Computed values

ZnO:Sc (P63mc, [Sc] = 2.6×10²¹ cm⁻³, 6.25% of Zn sites), non-SOC calculation, ordered array of neutral impurities, host at its undoped r2SCAN lattice constants
functional: TASK on r2SCAN geometries
remark: not checked against measurements
Fermi level position with respect to the conduction band edge (E_F − E_c): 1.666 eV

P42/mnm SnO2 containing 8.6×10²⁰ Ta atoms/cm³ in place of 3.12% of the Sn atoms, non-SOC calculation, ordered array of neutral impurities, host at its undoped r2SCAN lattice constants
functional: LAK on r2SCAN geometries
remark: not checked against measurements; the Fermi level is uncertain
Fermi level position with respect to the conduction band edge (E_F − E_c): 1.039 eV

InGaZnO4 (R3m) with [Sn_In] = 4.9×10²⁰ cm⁻³ (4% of all In sites), host crystal with unmixed Ga and Zn layers at its undoped r2SCAN lattice constants, regularly spaced neutral dopants, without spin-orbit effects
functional: DFT-r2SCAN
remark: not checked against measurements
Fermi level position with respect to the conduction band edge (E_F − E_c): 0.783 eV

3C-SiC (space group F-43m) doped with 3.0×10²¹ cm⁻³ As occupying 6.25% of the Si sites, non-SOC calculation, ordered array of neutral impurities, host at its undoped r2SCAN lattice constants
functional: TASK on r2SCAN geometries
remark: not checked against measurements
Fermi energy measured from the bottom of the conduction band in the dopant-free host with as many added electrons and a uniform neutralizing background: 1.040 eV

bulk InAs (F-43m) in which 3.12% of the indium sites are occupied by tin (impurity density 5.6×10²⁰ cm⁻³), neutral dopants in a periodic supercell, lattice constants fixed at the undoped r2SCAN+rVV10 values, without SOC
functional: LAK on r2SCAN geometries
remark: not checked against measurements
E_F − E_C (rigid-band approximation, undoped host at the same electron concentration): 1.183 eV
rigid-band density of states at the Fermi level of the undoped host at the same electron concentration: 3.2e+21 per eV per cm³

Ia-3 In2O3 with 9.5×10²⁰ F atoms/cm³ occupying 2.08% of the O positions, non-SOC calculation, ordered array of neutral impurities, host at its undoped r2SCAN lattice constants
functional: LAK on r2SCAN geometries
remark: not checked against measurements
E_F − E_C (rigid-band approximation, undoped host at the same electron concentration): 1.172 eV
rigid-band density of states at the Fermi level of the undoped host at the same electron concentration: 1.6e+21 per eV per cm³

N-doped 4H-SiC (P6₃mc, 1.56% of C sites substituted, 7.6×10²⁰ cm⁻³), periodically repeated neutral dopants, k site coordinated by 4 Si, r2SCAN lattice constants of the pristine host, site symmetry 3m, no SOC
functional: DFT-r2SCAN
remark: not checked against measurements; another form is close in energy, and other methods may prefer it; the Fermi level is uncertain
Fermi level position with respect to the conduction band edge (E_F − E_c): 0.290 eV

ZnO:Sb (P63mc, [Sb] = 1.2×10²¹ cm⁻³, 2.78% of Zn sites), periodic dopant array, charge state q = 0, cell fixed to the undoped r2SCAN lattice, local symmetry 3m, no SOC
functional: HSE06 on r2SCAN geometries
remark: not checked against measurements; another form is close in energy, and other methods may prefer it
E_F − E_C (rigid-band approximation, undoped host at the same electron concentration): 1.175 eV
rigid-band density of states at the Fermi level of the undoped host at the same electron concentration: 1.9e+21 per eV per cm³